Computed values

Within r2SCAN and HSE06, RuBaSbO₆ [P312, no. 149] is found to have a highest polar longitudinal optical phonon frequency of 684 cm⁻¹.
Within r2SCAN meta-GGA, SrGeF₆ [R3̄, no. 148] is found to have a mean atomic volume of 15 Å^3/atom.
Within r2SCAN meta-GGA, Ti₃Se [Cmcm, no. 63] is found to have a Drude plasma energy of 2.3 eV, a v_F,rms of 0.22 ×10⁶ m/s, an Allen–Dynes logarithmically averaged phonon energy of 21 meV, a root-mean-square phonon energy ħω_2 weighted by electron–phonon coupling of 24 meV, a λ⟨ω²⟩ of 270 meV² and an energy below which phonons contribute 50% of the EPC constant λ of 22 meV.
Within r2SCAN meta-GGA, gamma-BeLi₂SiO₄ (calculated at 600 K) is found to have a lattice thermal conductivity κ_L of 7.2 W/(m K), a lattice thermal conductivity κ_l in the absence of isotopic disorder of 7.2 W/(m K), a phonon thermal conductivity κ_ph in grains of size 100 nm of 5.4 W/(m K), a phonon thermal diffusivity of 1.8 mm²/s, an isochoric volumetric heat capacity of 3.97 MJ/(m³ K) and a heat-capacity-weighted anharmonic phonon linewidth as a percentage of frequency of 4.2.
Within r2SCAN + spin-orbit coupling, PtNa₂C₂ [P3̄m1, no. 164] (remark: The undoped crystal's own electrons and holes change the coefficient by 10 μV/K or more up to 10¹⁹ per cm³ at 300 K, up to 10²⁰ at 600 K and up to 10²⁰ at 900 K, and the second set's often at heavier doping and lower temperature too. Those values, of which some even have their sign reversed, hang on the gap, and on giving electrons and holes the same relaxation time. r2SCAN usually makes a gap too narrow. HSE06 gives these bands a gap of 0.62 eV) is found to have a S_undoped(300 K) with DOS scattering of -303 μV K⁻¹, a S_undoped(600 K) with DOS scattering of -179 μV K⁻¹ and a S_undoped(900 K) with DOS scattering of -137 μV K⁻¹.
In₂YLaSe₄ [P2/m, no. 10] was studied in HSE06 hybrid DFT, where its high-frequency dielectric constant equals 7.98, its index of refraction equals 2.82, its linear birefringence equals 0.175, its sub-gap reflectivity R equals 0.228 and its electronic polarisability equals 39.6 Å³ per formula unit.
Ca2Pd(PO4)2 [C2/m] was studied in HSE06 hybrid DFT, where its high-frequency dielectric constant equals 2.92, its index of refraction equals 1.71, its linear birefringence equals 0.136, its sub-gap reflectivity R equals 0.069 and its electronic polarisability equals 15.9 Å³ per formula unit.
Within r2SCAN+U, FeAgO₄ [P1̄, no. 2] (calculated at 300 K) is found to have a median v_g (heat carriers, lowest-κ direction) of 1.6 km s⁻¹ and a median lifetime of phonons carrying heat along the worst-conducting direction of 9.9 ps.
V₂S₃ [P1̄, no. 2] was studied in r2SCAN meta-GGA, where its net spin moment equals 0.0 μB/atom.
SnIn₂Te₄ [I4̄, no. 82] was studied in r2SCAN and r2SCAN+rVV10 (remark: signs depend on the cell's orientation), where its ionic contribution to the Pockels coefficient r41 equals -11.3 pm/V, its ionic contribution to the Pockels coefficient r63 equals 0.06 pm/V, its ionic contribution to the Pockels coefficient r51 equals -1.80 pm/V and its ionic contribution to the Pockels coefficient r13 equals -0.45 pm/V.
Within HSE06 hybrid DFT, La₂Si₂O₇ [C2/m, no. 12] is found to have a high-frequency dielectric constant of 3.03, an index of refraction of 1.74, a linear birefringence of 0.076, a sub-gap reflectivity R of 0.073 and an electronic polarisability of 15.6 Å³ per formula unit. Experiment gives La2Si2O7 (phase not stated) a refractive index of 1.752 (at 589 nm, least principal value).
Ba3GaN3 [P63/m] was studied in r2SCAN meta-GGA, where its ω_max equals 586 cm⁻¹, its frequency of the highest longitudinal optical (LO) mode at the Γ point equals 583 cm⁻¹, its average phonon frequency ⟨ω⟩ equals 221 cm⁻¹, its Θ_D from the first moment of the phonon DOS equals 424 K, its maximum phonon gap equals 95 cm⁻¹ and its phonon zero-point energy E_ZP equals 41.1 meV per atom.
Electrons in SrLa2Se4 [I-42d] was studied in HSE06 + spin-orbit coupling, where its Seebeck coefficient (1e+18 cm⁻³ doping, 600 K) equals -582 μV K⁻¹, its Seebeck coefficient (1e+19 cm⁻³ doping, 600 K) equals -388 μV K⁻¹, its Seebeck coefficient (1e+20 cm⁻³ doping, 600 K) equals -229 μV K⁻¹ and its Seebeck coefficient (1e+21 cm⁻³ doping, 600 K) equals -127 μV K⁻¹.
Within r2SCAN+U and HSE06, CrNaF₆ [Pnma, no. 62] is found to have a frequency of the strongest IR mode of 641 cm⁻¹, a highest infrared intensity among the vibrational modes of 643 km/mol, a total IR intensity of 2455 km/mol and a highest polar longitudinal optical phonon frequency of 798 cm⁻¹.
Within r2SCAN meta-GGA, Ta₆Cs₈O₁₉ [I4/m, no. 87] is found to have an ω_max of 853 cm⁻¹, an average phonon frequency ⟨ω⟩ of 299 cm⁻¹, a Θ_D from the first moment of the phonon DOS of 574 K, a maximum phonon gap of 128 cm⁻¹, a phonon zero-point energy E_ZP of 55.6 meV per atom and a mass-specific isochoric heat capacity at 298 K of 0.270 J g⁻¹ K⁻¹.
Within r2SCAN + spin-orbit coupling, holes in Rb2BeF4 [Pnma] (remark: The holes are so heavy that they may hop rather than move in bands, which the calculation assumes) is found to have a Seebeck coefficient (1e+18 cm⁻³ doping, 300 K) of 818 μV K⁻¹, a Seebeck coefficient (1e+19 cm⁻³ doping, 300 K) of 620 μV K⁻¹, a Seebeck coefficient (1e+20 cm⁻³ doping, 300 K) of 421 μV K⁻¹ and a Seebeck coefficient (1e+21 cm⁻³ doping, 300 K) of 223 μV K⁻¹.